Computed values

* HoCrB4 [Pbam], (211) surface, ending in HoCrB4 over HoCrB4: r2SCAN vacuum work function 4.15 eV
* Ca3YV4O12 [Pm], (010) facet, Ca2O2 termination above 2 O: r2SCAN vacuum work function 2.26 eV
* BaSrAs6 [Cm], (001) facet, Sr termination above 3 As: r2SCAN+rVV10 vacuum work function 2.78 eV
* Ti5Ga2C3 [R-3m], (0001) facet, Ga termination above Ti and C: r2SCAN vacuum work function 4.51 eV